DFT results

HISS predicts that the (100) surface of CaNi2Ga2 (space group P4/nmm) (6.2 Å film) has an E_vac − EF of 3.84 eV.
PBEsol gives a (100)-oriented surface of IrHfGe (space group Pnma) (12.9 Å film) an E_vac − EF of 3.37 eV.
LDA predicts that a (110) film of MgTaPt2 (about 12 Å thick) has an E_vac − EF of 4.70 eV.
r2SCAN gives the (110) surface of Sc3NiZn2 (space group P4/mmm) (4.6 Å film) an E_vac − EF of 3.59 eV.